First-principles data

DFT (PBEsol) gives the band of the P-H stretch of PH2 bonded to Si (2 modes per cell) at the reacting site after the step PH3(g) → PH2* + H* (at the two atoms of one dimer (bare Si and bare C)) on adsorbate-free Si(001)-(2x1) (cell area 2.4 nm²) (remark: the product may have lower forms) a mean length of the stretching bonds of 1.438 Å.
r²SCAN+rVV10 gives the band of the symmetric C-H stretch of CH3 bonded to N (the higher in wavenumber of 2 such; one mode per cell) at the reacting site after the step Hf(NEtMe)4 → Hf(NEtMe)3* + NEtMe* on bare α-quartz SiO2(0001), closed by siloxane bridges (cell area 1.4 nm²) (remark: the product may have lower forms) a mean length of the stretching bonds of 1.091 Å and a Cartesian force constant between the bond's two atoms (along the bond) of 30.4 eV/Å².
DFT (PBEsol) gives the band of the symmetric Si-H stretch of SiH3 bonded to O (one mode per cell) at the reacting site after the step O-H* + SiH3(NSi2H6) → O-SiH3* + disilazane on hydroxyl-terminated α-Al₂O₃(0001) (15.3 μ-OH/nm²) (cell area 1.4 nm²) (remark: the product may have lower forms) a mean length of the stretching bonds of 1.501 Å.
DFT (PBEsol) gives the band of the symmetric N-H stretch of weakly hydrogen-bonded NH2 bonded to Si (2 modes per cell) at the reacting site after the step N-H* + Si(nPr)Cl3 → N-Si(nPr)Cl2* + HCl on β-Si₃N₄(0001) with 6.0 NH₂/nm² and 6.0 NH/nm² (cell area 1.5 nm²) (remark: the product may have lower forms) a mean length of the stretching bonds of 1.023 Å.
DFT (PBEsol) predicts that the band of the antisymmetric C-H stretch of CH3 bonded to Si (6 modes per cell) at the reacting site after the step Si-H* + SiMe3(NMe2) → Si-SiMe3* + HNMe2 on Si₀.₅Ge₀.₅(100)-(2×1) at 1 ML H coverage (one H on each dimer atom) (cell area 1.2 nm²) (remark: one random arrangement of the alloy; the product may have lower forms) has a mean length of the stretching bonds of 1.104 Å.
r²SCAN+rVV10 gives the band of the symmetric P-H stretch of PH2 bonded to P (one mode per cell) at the reacting site after the step PH3(g) + H* → PH2* + H2(g) (at a surface P atom; with one H on each dimer) on H-covered In0.5Ga0.5P(001)-2×2 (1.3 nm² cell) (remark: the product may have lower forms) a mean length of the stretching bonds of 1.421 Å and a Cartesian force constant between the bond's two atoms (along the bond) of 19.8 eV/Å².
r²SCAN+rVV10 gives the band of the symmetric C-H stretch of CH3 bonded to N (6 modes per cell) at the reacting site after the step O-H* + Hf(NMe2)4 → O-Hf(NMe2)3* + HNMe2 on Ge(100)-(2×1) surface made up of H–Ge–Ge–OH dimers with all OH groups on one side of the row (cell area 1.3 nm²) (remark: the product may have lower forms) a mean length of the stretching bonds of 1.101 Å and a Cartesian force constant between the bond's two atoms (along the bond) of 27.4 eV/Å².
DFT (PBEsol) predicts that the band of the Si-O stretch of O bonded to Hf and Si (mixed with the skeletal bend at Si bonded to three C and O; bend of OH bonded to two Hf; one mode per cell) at the reacting site after the step O-H* + SiMe3Cl → O-SiMe3* + HCl on hydroxylated m-HfO₂(1̄11) (2.3 terminal OH and 2.3 μ-OH per nm²) (cell area 1.3 nm²) (remark: the product may have lower forms) has a mean length of the stretching bonds of 1.652 Å.
r²SCAN+rVV10 predicts that the band of the antisymmetric N-H stretch of weakly hydrogen-bonded NH2 bonded to Ga (the lower in wavenumber of 2 such; 3 modes per cell) on GaN(0001) with NH₃ on one quarter of the topmost Ga atoms and NH₂ on all the others (cell area 1.0 nm²) (remark: the slab has an unscreened polarization field) has a mean length of the stretching bonds of 1.018 Å, a Cartesian force constant between the bond's two atoms (along the bond) of 39.5 eV/Å² and a hydrogen-bond length from H to N of 2.29 Å.